Calculated properties

| formula | case | functional | remark | result |
|---|---|---|---|---|
| amorphous In-Zn-O with In:Zn = 2:1 | Zn atom (bonded to 4 O; 3.70 Å from the defect) at an O vacancy holding one H (charge -1; as H on metal; the missing O was bonded to 4 In; nearest metals In at 1.7 Å, In at 2.4 Å, In at 2.5 Å, In at 2.5 Å and Zn at 2.8 Å) | HSE06 on r2SCAN geometries | such values missed their lab check; a learned potential made the glass; it may ionize in a larger cell; metals trap two of the electrons, and in HSE06 such forms are almost never as stable as charge +1; includes a lasting rearrangement of the glass | ⁶⁷Zn quadrupole coupling C_Q (eQV_zz/h) -14.8 MHz |
| In-Ga-Zn oxide (amorphous, 1:2:1 metal atomic ratio) | Zn atom (bonded to 4 O at 1.91 to 2.04 Å), defect-free, quenched sample 6 | DFT (r2SCAN) | such values missed their lab check; a learned potential made the glass | ⁶⁷Zn quadrupole coupling C_Q (eQV_zz/h) -15.7 MHz; η_Q 0.89 |
| amorphous Ga-Zn-O with Ga:Zn = 1:5 | Zn atom (bonded to 4 O; 3.89 Å from the defect) at an O vacancy holding one H (charge +1; as H on metal; the missing O was bonded to 1 Ga and 3 Zn; nearest metals Zn at 1.7 Å, Zn at 2.1 Å, Zn at 2.2 Å, Ga at 3.0 Å and Zn at 3.4 Å) | LAK on r2SCAN geometries | such values missed their lab check; a learned potential made the glass | ⁶⁷Zn quadrupole coupling C_Q (eQV_zz/h) 18.0 MHz |
| amorphous Ga-Zn oxide (Ga:Zn = 1:2) | Zn atom (bonded to 5 O; 3.64 Å from the defect) at an O vacancy holding one H (charge -1; as H on metal; the missing O was bonded to 1 Ga and 3 Zn; nearest metals Zn at 1.7 Å, Ga at 1.9 Å, Zn at 1.9 Å, Zn at 2.0 Å and Zn at 3.5 Å) | HSE06 on r2SCAN geometries | such values missed their lab check; a learned potential made the glass; it may ionize in a larger cell; metals trap two of the electrons, and in HSE06 such forms are almost never as stable as charge +1 | ⁶⁷Zn quadrupole coupling C_Q (eQV_zz/h) 16.6 MHz |
| amorphous Ga-Zn-O with Ga:Zn = 1:1 | Zn atom (bonded to 4 O at 1.93 to 2.00 Å), defect-free, quenched sample 8 | HSE06 on r2SCAN geometries | such values missed their lab check; a learned potential made the glass | ⁶⁷Zn quadrupole coupling C_Q (eQV_zz/h) 16.9 MHz |
| In-Ga-Zn oxide (amorphous, 5:1:6 metal atomic ratio) | Zn atom (bonded to 5 O at 1.98 to 2.21 Å), defect-free, quenched sample 5 | DFT (r2SCAN) | such values missed their lab check; a learned potential made the glass | ⁶⁷Zn quadrupole coupling C_Q (eQV_zz/h) -18.2 MHz; η_Q 0.70 |
| amorphous In-Zn-O with In:Zn = 1:5 | Zn atom (neighbours O at 1.94, 1.96 and 1.97 Å; H at 1.63 Å; nearest metal Zn at 2.73 Å; 1.63 Å from the defect) at interstitial H (charge -1; as H on metal; nearest metals Zn at 1.6 Å, Zn at 1.6 Å, Zn at 2.6 Å, Zn at 2.7 Å and Zn at 2.9 Å) | DFT (r2SCAN) | such values missed their lab check; a learned potential made the glass; the structure isn't a minimum in HSE06; usually not the lowest form at this charge; includes a lasting rearrangement of the glass | ⁶⁷Zn quadrupole coupling C_Q (eQV_zz/h) 20.0 MHz; η_Q 0.71 |
| amorphous In-Zn-O with In:Zn = 1:3 | Zn atom (bonded to 4 O; 2.64 Å from the defect) at an O vacancy holding one H (charge +1; as H on metal; the missing O was bonded to 1 In and 3 Zn; nearest metals Zn at 1.8 Å, In at 2.1 Å, Zn at 2.5 Å, Zn at 2.6 Å and Zn at 2.9 Å) | HSE06 on r2SCAN geometries | such values missed their lab check; a learned potential made the glass | ⁶⁷Zn quadrupole coupling C_Q (eQV_zz/h) 29.8 MHz |
| amorphous Ga-Zn oxide (Ga:Zn = 5:1) | Zn atom (bonded to 4 O; 3.94 Å from the defect) at interstitial H (charge -1; as a hydroxyl; nearest metals Ga at 2.4 Å, Ga at 2.5 Å, Ga at 2.9 Å, Ga at 3.0 Å and Ga at 3.2 Å) | LAK on r2SCAN geometries | such values missed their lab check; a learned potential made the glass; metals trap two of the electrons; includes a lasting rearrangement of the glass | ⁶⁷Zn quadrupole coupling C_Q (eQV_zz/h) -26.2 MHz |
| InGaZnO4 quenched into the amorphous state at 3 K ps⁻¹ | Zn atom (neighbours O at 2.00, 2.00, 2.19 and 2.28 Å; H at 1.59 Å; nearest metal Zn at 2.96 Å; 1.59 Å from the defect) at interstitial H (charge -1; as H on metal; nearest metals Zn at 1.6 Å, Ga at 1.7 Å, Zn at 3.0 Å, Ga at 3.2 Å and In at 3.3 Å) | LAK on r2SCAN geometries | such values missed their lab check; a learned potential made the glass; usually not the lowest form at this charge | ⁶⁷Zn quadrupole coupling C_Q (eQV_zz/h) 31.9 MHz; η_Q 0.83 |
| amorphous In-Zn-O with In:Zn = 1:2 | Zn atom (neighbours O at 1.98, 2.00 and 2.02 Å; H at 1.62 Å; nearest metal Zn at 2.80 Å; 1.62 Å from the defect) at an O vacancy holding two H (charge 0; as two H on metals; the missing O was bonded to 1 In and 3 Zn; nearest metals Zn at 1.8 Å, In at 1.8 Å, Zn at 2.2 Å, Zn at 2.7 Å and In at 3.2 Å) | LAK on r2SCAN geometries | such values missed their lab check; a learned potential made the glass | ⁶⁷Zn quadrupole coupling C_Q (eQV_zz/h) 29.7 MHz; η_Q 0.52 |
| In-Ga-Zn oxide (amorphous, 2:1:3 metal atomic ratio) | Zn atom (with a share of the trapped electrons; neighbours O at 1.89, 1.94 and 2.10 Å; nearest metal Zn at 2.44 Å; 2.51 Å from the defect) at interstitial H (charge -1; as a hydroxyl; nearest metals Zn at 2.5 Å, Ga at 2.7 Å, Zn at 2.7 Å, In at 2.9 Å and In at 2.9 Å) | HSE06 on r2SCAN geometries | such values missed their lab check; a learned potential made the glass; it may ionize in a larger cell; metals trap two of the electrons, and in HSE06 such forms are almost never as stable as charge +1; includes a lasting rearrangement of the glass | ⁶⁷Zn quadrupole coupling C_Q (eQV_zz/h) 22.1 MHz; η_Q 0.46 |
| amorphous In-Ga-Zn oxide (In:Ga:Zn = 2:1:2) | Zn atom (bonded to 4 O; 3.85 Å from the defect) at an O vacancy (charge 0; the missing O was bonded to 2 In and 1 Ga; nearest metals In at 1.5 Å, In at 2.0 Å, Ga at 2.1 Å, Ga at 3.2 Å and Zn at 3.4 Å) | DFT (r2SCAN) | such values missed their lab check; a learned potential made the glass | ⁶⁷Zn quadrupole coupling C_Q (eQV_zz/h) 27.3 MHz; η_Q 0.48 |
| amorphous Ga-Zn-O with Ga:Zn = 2:1 | Zn atom (bonded to 4 O; 3.90 Å from the defect) at an O vacancy (charge 0; the missing O was bonded to 2 Ga and 1 Zn; nearest metals Ga at 1.5 Å, Ga at 1.7 Å, Zn at 2.6 Å, Zn at 3.2 Å and Ga at 3.6 Å) | LAK on r2SCAN geometries | such values missed their lab check; a learned potential made the glass | ⁶⁷Zn quadrupole coupling C_Q (eQV_zz/h) -13.2 MHz |
| In-Ga-Zn oxide (amorphous, 1:3:6 metal atomic ratio) | Zn atom (neighbours O at 1.93, 2.01 and 2.04 Å; H at 1.64 Å; nearest metal Zn at 2.92 Å; 1.64 Å from the defect) at an O vacancy holding two H (charge +2; as one H on metal and a hydroxyl; the missing O was bonded to 4 Zn; nearest metals Zn at 1.8 Å, Zn at 2.1 Å, Zn at 2.7 Å, Zn at 2.9 Å and Ga at 3.5 Å) | HSE06 on r2SCAN geometries | such values missed their lab check; a learned potential made the glass | ⁶⁷Zn quadrupole coupling C_Q (eQV_zz/h) -16.8 MHz; η_Q 0.40 |
| In-Ga-Zn oxide (amorphous, 1:4:1 metal atomic ratio) | Zn atom (bonded to 4 O; 3.94 Å from the defect) at interstitial H (charge -1; as H on metal; nearest metals Ga at 1.6 Å, Zn at 1.8 Å, Ga at 2.8 Å, Ga at 2.9 Å and In at 3.1 Å) | HSE06 on r2SCAN geometries | such values missed their lab check; a learned potential made the glass; usually not the lowest form at this charge; includes a lasting rearrangement of the glass | ⁶⁷Zn quadrupole coupling C_Q (eQV_zz/h) 27.5 MHz |
| In-Ga-Zn oxide (amorphous, 5:1:3 metal atomic ratio) | Zn atom (bonded to 5 O; 3.31 Å from the defect) at an O vacancy holding one H (charge -1; as H on metal; the missing O was bonded to 1 In, 1 Ga and 1 Zn; nearest metals Zn at 1.5 Å, In at 2.1 Å, Ga at 2.5 Å, Zn at 3.3 Å and Zn at 3.4 Å) | DFT (r2SCAN) | such values missed their lab check; a learned potential made the glass; it may ionize in a larger cell; metals trap two of the electrons, and in HSE06 such forms are almost never as stable as charge +1 | ⁶⁷Zn quadrupole coupling C_Q (eQV_zz/h) 18.2 MHz; η_Q 0.83 |
| In-Ga-Zn oxide (amorphous, 3:1:1 metal atomic ratio) | Zn atom (bonded to 4 O; 2.27 Å from the defect) at an O vacancy holding one H (charge -1; as H on metal; the missing O was bonded to 2 In and 2 Zn; nearest metals Zn at 1.7 Å, In at 2.2 Å, Zn at 2.3 Å, In at 2.6 Å and Zn at 3.7 Å) | LAK on r2SCAN geometries | such values missed their lab check; a learned potential made the glass; it may ionize in a larger cell; metals trap two of the electrons, and in HSE06 such forms are almost never as stable as charge +1 | ⁶⁷Zn quadrupole coupling C_Q (eQV_zz/h) -26.3 MHz |
| In-Ga-Zn oxide (amorphous, 1:1:4 metal atomic ratio) | Zn atom (bonded to 4 O at 1.92 to 2.08 Å), defect-free, quenched sample 5 | DFT (r2SCAN) | such values missed their lab check; a learned potential made the glass | ⁶⁷Zn quadrupole coupling C_Q (eQV_zz/h) 27.5 MHz; η_Q 0.57 |
| amorphous In-Zn-O with In:Zn = 1:1 | Zn atom (neighbours O at 1.87, 1.95 and 2.12 Å; H at 1.71 Å; nearest metal In at 2.88 Å; 1.71 Å from the defect) at an O vacancy holding one H (charge +1; as H on metal; the missing O was bonded to 2 In and 2 Zn; nearest metals Zn at 1.9 Å, In at 2.1 Å, In at 2.2 Å, Zn at 2.3 Å and Zn at 3.0 Å) | HSE06 on r2SCAN geometries | such values missed their lab check; a learned potential made the glass | ⁶⁷Zn quadrupole coupling C_Q (eQV_zz/h) -27.5 MHz; η_Q 0.56 |